With TASK on r2SCAN geometries, we obtain for InGaZnO4 (R3m) with Sb on 11.1% of the Zn sites (1.4×10²¹ cm⁻³) (crystal with Ga and Zn in separate layers, periodic array of neutral dopants, at the undoped r2SCAN lattice, site symmetry m, no spin-orbit coupling) (remark: not checked against measurements; another form is close in energy, and other methods may prefer it) a calculated mean energy of the impurity band in the gap (above the valence band edge) of 1.45 eV, a calculated bottom of the impurity band in the gap (above the valence band edge) of 1.19 eV, a calculated top of the impurity band in the gap (above the valence band edge) of 1.52 eV, a filling of the impurity band in the gap of 100 %, a share on Sb of the impurity band in the gap of 30 % and a share on Sb's neighbors of the impurity band in the gap of 51 %. With LAK on r2SCAN geometries, we obtain for 1.3×10²¹ cm⁻³ O-doped SiC (polytype 4H, P63mc, C-site dopant fraction 2.78%) (uncharged dopants in a regular array, each on a quasi-cubic site next to 4 silicon atoms, r2SCAN lattice as before doping, mirror-only site symmetry, SOC ignored) (remark: not checked against measurements; another form is close in energy, and other methods may prefer it) a calculated mean energy of the impurity band in the gap (above the valence band edge) of 1.28 eV, a calculated bottom of the impurity band in the gap (above the valence band edge) of 1.06 eV, a calculated top of the impurity band in the gap (above the valence band edge) of 1.43 eV, a filling of the impurity band in the gap of 100 %, a share on O of the impurity band in the gap of 19 % and a share on O's neighbors of the impurity band in the gap of 39 %. Calculations on crystalline silicon (Fd-3m) doped to 1.5×10²¹ cm⁻³ with substitutional selenium (3.12 atomic percent) (regularly spaced neutral dopants, constrained to the pristine r2SCAN cell, no SO coupling) with TASK on r2SCAN geometries (remark: not checked against measurements; its carriers are neither clearly free nor bound) yield a calculated mean energy of the impurity band in the gap (above the valence band edge) of 1.08 eV, a calculated bottom of the impurity band in the gap (above the valence band edge) of 0.46 eV, a calculated top of the impurity band in the gap (above the valence band edge) of 1.34 eV, a filling of the impurity band in the gap of 97 %, a share on Se of the impurity band in the gap of 14 % and a share on Se's neighbors of the impurity band in the gap of 37 %. Calculations on C-substituted AlSb (F-43m, 1.56% C occupancy on the Al site, 2.7×10²⁰ cm⁻³) (non-SOC calculation, ordered array of charge-neutral dopants, undoped r2SCAN+rVV10 cell parameters) with r2SCAN meta-GGA (remark: not checked against measurements) yield a calculated mean energy of the impurity band in the gap (above the valence band edge) of 0.65 eV, a calculated bottom of the impurity band in the gap (above the valence band edge) of 0.32 eV, a calculated top of the impurity band in the gap (above the valence band edge) of 0.74 eV, a filling of the impurity band in the gap of 51 %, a share on C of the impurity band in the gap of 16 % and a share on C's neighbors of the impurity band in the gap of 47 %. Calculations on cubic BN (F-43m) with a 6.25% Zn fraction on the B sublattice (5.3×10²¹ cm⁻³) (regularly spaced neutral dopants, constrained to the pristine r2SCAN cell, no SO coupling) with HSE06 on r2SCAN geometries (remark: not checked against measurements; its carriers are neither clearly free nor bound; the valence band edge is ill-defined) yield a calculated mean energy of the impurity band in the gap (above the valence band edge) of 0.18 eV, a calculated bottom of the impurity band in the gap (above the valence band edge) of -0.22 eV, a calculated top of the impurity band in the gap (above the valence band edge) of 0.63 eV, a filling of the impurity band in the gap of 61 %, a share on Zn of the impurity band in the gap of 16 % and a share on Zn's neighbors of the impurity band in the gap of 41 %. Calculations on bulk Si (Fd-3m) containing O_Si defects at a site fraction of 0.781% (3.9×10²⁰ cm⁻³) (periodically repeated neutral impurities of C_2v symmetry, r2SCAN lattice of the pure host, spin-orbit coupling not included) with r2SCAN meta-GGA (remark: not checked against measurements) yield a calculated mean energy of the impurity band in the gap (above the valence band edge) of 0.63 eV, a calculated bottom of the impurity band in the gap (above the valence band edge) of 0.51 eV, a calculated top of the impurity band in the gap (above the valence band edge) of 0.83 eV, a filling of the impurity band in the gap of 0.0 %, a share on O of the impurity band in the gap of 2 % and a share on O's neighbors of the impurity band in the gap of 43 %. With r2SCAN meta-GGA, we obtain for O-substituted SiGe (F-43m, Si-site dopant fraction 6.25%, dopant concentration 1.5×10²¹ cm⁻³) (ordered alloy, periodic array of neutral dopants, at the undoped r2SCAN lattice, site symmetry mm2, no spin-orbit coupling) (remark: not checked against measurements; the host is distorted throughout the cell; another form is close in energy, and other methods may prefer it; its carriers are neither clearly free nor bound) a calculated mean energy of the impurity band in the gap (above the valence band edge) of 0.63 eV, a calculated bottom of the impurity band in the gap (above the valence band edge) of 0.37 eV, a calculated top of the impurity band in the gap (above the valence band edge) of 0.99 eV, a filling of the impurity band in the gap of 0.0 %, a share on O of the impurity band in the gap of 6 % and a share on O's neighbors of the impurity band in the gap of 47 %. With r2SCAN meta-GGA, we obtain for bulk GaN (P63mc) in which phosphorus occupies 6.25% of the nitrogen positions (impurity density 2.7×10²¹ cm⁻³) (regularly spaced neutral dopants, constrained to the pristine r2SCAN cell, no SO coupling) (remark: not checked against measurements; the valence band edge is ill-defined) a calculated mean energy of the impurity band in the gap (above the valence band edge) of 0.32 eV, a calculated bottom of the impurity band in the gap (above the valence band edge) of -0.27 eV, a calculated top of the impurity band in the gap (above the valence band edge) of 0.81 eV, a filling of the impurity band in the gap of 100 %, a share on P of the impurity band in the gap of 28 % and a share on P's neighbors of the impurity band in the gap of 24 %.